Computed values

hydrogen diffusing along a symmetric Σ3 (112)[1-10] tilt boundary in FCC rhodium / RPBE (remark: the same calculation in r2SCAN missed its lab check) / E_m of interstitial H along [1-10] 0.06 eV / E_m of interstitial H along [11-1] 0.57 eV